Li3Sr2CuSi2O8 (P21212) | r2SCAN meta-GGA | volume per atom 11.4 Å3/atom